Formula, Symmetry, Case, Method, Remark, Isotropic hyperfine parameter a for zirconium-91 [MHz]
monoclinic zirconia, #14, "Zr-site vacancy (V_Zr), charge -3, spin 1/2, about C1 symmetry, nucleus: Zr with 7 O at 2.07 to 2.25 Å, 3.2 Å from the atom with the most spin", PBEsol on HSE06 geometries, this charge is never the stable one; the isotropic part is numerically unsure by about 3 MHz; the isotropic part lacks core polarization, 2.42
ordered Hf0.5Zr0.5O2, #7, "Ti-for-Hf substitution (Ti_Hf), polar orthorhombic phase, Hf and Zr in alternate (001) planes, charge +2, spin 1, about C1 symmetry, nucleus: Zr with 7 O at 2.10 to 2.23 Å, 2.19 Å from the atom with the most spin", PBEsol on HSE06 geometries, "hardly checked against measurements for such a metal; a lower, rearranged state exists; the isotropic part is numerically unsure by about 3 MHz; the isotropic part lacks core polarization", 4.29